Simulation summary

1. Ca-doped tetragonal (P42/nmc) Hf₀.₇₅Zr₀.₂₅O₂ with Ca on 3.12% of cation sites and compensating vacancies on 1.56% of O sites, zero stress, one Hf₂₃Zr₈CaO₆₃ special quasirandom structure (SQS): HSE06 on r2SCAN+rVV10 geometries (remark: not checked against measurements) offset of the highest occupied level from that of the polar Pca2_1 phase, aligned at the anions -0.06 eV, ΔE_CBM vs polar Pca21 phase (anion alignment) 0.72 eV
2. co-substituted antipolar Pbca-Hf₀.₅Zr₀.₅O₂ with La at a cation fraction of 6.25% and H at an anion fraction of 3.12%, zero stress, one Hf₁₅Zr₁₅La₂O₆₂H₂ special quasirandom structure (SQS): HSE06 on r2SCAN+rVV10 geometries (remark: not checked against measurements) offset of the highest occupied level from that of the polar Pca2_1 phase, aligned at the anions -0.03 eV, ΔE_CBM vs polar Pca21 phase (anion alignment) -0.17 eV
3. tetragonal P42/nmc ZrO₂ co-doped with Y on 3.12% of cation sites and H on 1.56% of anion sites, zero stress, one Zr₃₁YO₆₃H special quasirandom structure (SQS): HSE06 on r2SCAN+rVV10 geometries (remark: not checked against measurements) offset of the highest occupied level from that of the polar Pca2_1 phase, aligned at the anions 0.03 eV, ΔE_CBM vs polar Pca21 phase (anion alignment) 0.05 eV
4. strontium and molybdenum co-doped ZrO₂, monoclinic P21/c polymorph, 6.25% and 6.25% of cation sites respectively, zero stress, one Zr₂₈Sr₂Mo₂O₆₄ special quasirandom structure (SQS): HSE06 on r2SCAN+rVV10 geometries (remark: not checked against measurements) offset of the highest occupied level from that of the polar Pca2_1 phase, aligned at the anions -0.01 eV, ΔE_CBM vs polar Pca21 phase (anion alignment) -0.16 eV
5. tetragonal P42/nmc Hf₀.₅Zr₀.₅O₂ co-doped with Al on 6.25% of cation sites and Cl on 3.12% of anion sites, zero stress, one Hf₁₅Zr₁₅Al₂O₆₂Cl₂ special quasirandom structure (SQS): HSE06 on r2SCAN+rVV10 geometries (remark: not checked against measurements) offset of the highest occupied level from that of the polar Pca2_1 phase, aligned at the anions -0.04 eV, ΔE_CBM vs polar Pca21 phase (anion alignment) 0.15 eV
6. P21/c-phase ZrO₂ with 6.25% of the cation sites taken by Y and 3.12% of the anion sites taken by Cl, zero stress, one Zr₃₀Y₂O₆₂Cl₂ special quasirandom structure (SQS): HSE06 on r2SCAN+rVV10 geometries (remark: not checked against measurements) offset of the highest occupied level from that of the polar Pca2_1 phase, aligned at the anions 0.00 eV, ΔE_CBM vs polar Pca21 phase (anion alignment) -0.18 eV
7. antipolar orthorhombic (Pbca) Hf0.5Zr0.5O2 with Ba on 3.12% of the cation sites and Ta on 6.25% of the cation sites, stress-free, one quasi-random Zr15Hf14Ta2BaO64 cell: HSE06 on r2SCAN+rVV10 geometries (remark: not checked against measurements) offset of the highest occupied level from that of the polar Pca2_1 phase, aligned at the anions 0.09 eV, ΔE_CBM vs polar Pca21 phase (anion alignment) -0.02 eV
8. tetragonal (P42/nmc) ZrO2 with Y on 3.12% of the cation sites and Cl on 1.56% of the anion sites, stress-free, one quasi-random Zr31YO63Cl cell: HSE06 on r2SCAN+rVV10 geometries (remark: not checked against measurements) offset of the highest occupied level from that of the polar Pca2_1 phase, aligned at the anions -0.03 eV, ΔE_CBM vs polar Pca21 phase (anion alignment) 0.18 eV
9. Sr/W-codoped HfO₂ in the antipolar Pbca phase, 3.12 cation% Sr and 3.12 cation% W, zero stress, one Hf₃₀SrWO₆₄ special quasirandom structure (SQS): HSE06 on r2SCAN+rVV10 geometries (remark: not checked against measurements) offset of the highest occupied level from that of the polar Pca2_1 phase, aligned at the anions 0.00 eV, ΔE_CBM vs polar Pca21 phase (anion alignment) -0.04 eV
10. co-substituted antipolar Pbca-ZrO₂ with Sc at a cation fraction of 6.25% and Cl at an anion fraction of 3.12%, zero stress, one Zr₃₀Sc₂O₆₂Cl₂ special quasirandom structure (SQS): HSE06 on r2SCAN+rVV10 geometries (remark: not checked against measurements) offset of the highest occupied level from that of the polar Pca2_1 phase, aligned at the anions -0.07 eV, ΔE_CBM vs polar Pca21 phase (anion alignment) -0.13 eV
11. Y/V co-doped orthorhombic Pbcn HfO₂ with 9.38% Y and 9.38% V on the cation sites, zero stress, one Hf₂₆Y₃V₃O₆₄ special quasirandom structure (SQS): HSE06 on r2SCAN+rVV10 geometries (remark: not checked against measurements) offset of the highest occupied level from that of the polar Pca2_1 phase, aligned at the anions -0.20 eV, ΔE_CBM vs polar Pca21 phase (anion alignment) 0.07 eV
12. antipolar orthorhombic (Pbca) Hf0.5Zr0.5O2 with Y on 6.25% of the cation sites and P on 6.25% of the cation sites, stress-free, one quasi-random Hf14Zr14Y2P2O64 cell: HSE06 on r2SCAN+rVV10 geometries (remark: not checked against measurements) offset of the highest occupied level from that of the polar Pca2_1 phase, aligned at the anions 0.17 eV, ΔE_CBM vs polar Pca21 phase (anion alignment) -0.16 eV
13. tetragonal (P42/nmc) HfO2 with Ho on 12.5% of the cation sites and compensating vacancies on 3.12% of the O sites, stress-free, one quasi-random Hf28Ho4O62 cell: HSE06 on r2SCAN+rVV10 geometries (remark: not checked against measurements; the tetragonal cell is distorted, and is tetragonal only on average; 4f levels left out) offset of the highest occupied level from that of the polar Pca2_1 phase, aligned at the anions 0.01 eV, ΔE_CBM vs polar Pca21 phase (anion alignment) 0.61 eV
14. co-substituted antipolar Pbca-Hf₀.₅Zr₀.₅O₂ with Y at a cation fraction of 6.25% and H at an anion fraction of 3.12%, zero stress, one Hf₁₅Zr₁₅Y₂O₆₂H₂ special quasirandom structure (SQS): HSE06 on r2SCAN+rVV10 geometries (remark: not checked against measurements) offset of the highest occupied level from that of the polar Pca2_1 phase, aligned at the anions -0.07 eV, ΔE_CBM vs polar Pca21 phase (anion alignment) -0.18 eV
15. tetragonal P42/nmc ZrO₂ with Sc and V substituting 9.38% and 9.38% of the cations, respectively, zero stress, one Zr₂₆Sc₃V₃O₆₄ special quasirandom structure (SQS): HSE06 on r2SCAN+rVV10 geometries (remark: not checked against measurements) offset of the highest occupied level from that of the polar Pca2_1 phase, aligned at the anions -0.05 eV, ΔE_CBM vs polar Pca21 phase (anion alignment) 0.47 eV
16. centrosymmetric tetragonal P42/nmc Hf₀.₅Zr₀.₅O₂ with Se on 3.12% of the anion positions, zero stress, one Hf₁₆Zr₁₆O₆₂Se₂ special quasirandom structure (SQS): HSE06 on r2SCAN+rVV10 geometries (remark: not checked against measurements; the tetragonal cell is distorted, and is tetragonal only on average) offset of the highest occupied level from that of the polar Pca2_1 phase, aligned at the anions -0.43 eV, ΔE_CBM vs polar Pca21 phase (anion alignment) 0.01 eV
17. tetragonal (P42/nmc) Hf0.5Zr0.5O2 with Pr on 6.25% of the cation sites and compensating vacancies on 1.56% of the O sites, stress-free, one quasi-random Hf15Zr15Pr2O63 cell: HSE06 on r2SCAN+rVV10 geometries (remark: not checked against measurements; the tetragonal cell is distorted, and is tetragonal only on average; 4f levels left out) offset of the highest occupied level from that of the polar Pca2_1 phase, aligned at the anions -0.08 eV, ΔE_CBM vs polar Pca21 phase (anion alignment) 0.63 eV